Computed values

crystal & symmetry & theory & volume-normalised absorption cross-section of a small spherical particle in water over 400–700 nm [μm²/μm³] & volume-normalised absorption cross-section of a small spherical particle in water over 700–1350 nm [μm²/μm³] \\
\hline
Mg7Ga4 & P-6m2 & DFT (r2SCAN) & 7.3 & 2.9 \\
Pd2ZrGa & Pmmn & DFT (r2SCAN) & 13 & 4.6 \\